First-principles data

We ran rVV10 on Cu substituting for Sn in Pb3SnS4 (Pm) (1 in 4) and found that its lattice parameter along the a axis is 6.009 Å, its b is 4.210 Å, its lattice parameter c is 8.474 Å, its average of the 6 shortest interatomic distances from the doping site is 2.845 Å and its volumetric strain based on volume per atom is -1.040 %.

When a Cr_Pt center in CuPtF₆ (#2) (1 out of 6) is calculated with r²SCAN, the lattice parameter along the a axis is 4.924 Å, the b is 4.898 Å, the lattice parameter c is 9.527 Å, the average of the 6 shortest interatomic distances from the doping site is 1.837 Å and the volumetric strain based on volume per atom is -0.504 %.

We ran r²SCAN on a Sn_Ge center in La₅Rh₂Ge (#69) (1 out of 4) and found that its lattice parameter along the a axis is 11.38 Å, its b is 11.39 Å, its lattice parameter c is 13.72 Å, its average of the 10 shortest interatomic distances from the doping site is 3.446 Å and its volumetric strain based on volume per atom is 1.617 %.

We ran r²SCAN on Nb₁₄ZnSn (#123) and found that its lattice parameter along the a axis is 6.630 Å and its lattice parameter c is 6.570 Å.

We ran r²SCAN on Sc2S3 (Fddd) and found that its lattice parameter along the a axis is 7.416 Å, its b is 10.42 Å and its lattice parameter c is 22.11 Å.

When Rb₂MoO₂S₂ (#15) is calculated with HSE, the lattice parameter along the a axis is 11.92 Å, the b is 7.350 Å, the lattice parameter c is 10.34 Å, the ρ is 3.187 g/cc, the ⟨d_NN⟩ is 2.220 Å and the β angle of the conventional unit cell is 123.4 degrees.

When In2Al5P2As5 (Cm) is calculated with r²SCAN, the lattice parameter along the a axis is 17.64 Å, the b is 4.051 Å and the lattice parameter c is 9.948 Å.

When Ba₂Mg₆Ge₃ (#157) is calculated with r²SCAN, the lattice parameter along the a axis is 8.504 Å and the lattice parameter c is 4.629 Å.